We ran r²SCAN on an O vacancy with added H near the interface of SiO2 on the polar faces of GaN (1.2 Å into the amorphous SiO2 from interface 1, the Ga face, (0001), of GaN against SiO2) (remark: one site in one model; a metastable level in HSE06; includes a wider rearrangement of the stack; the same calculation in HSE06 missed its lab check) and found that its transition level above valence band of GaN (0/-1) is 2.14 eV.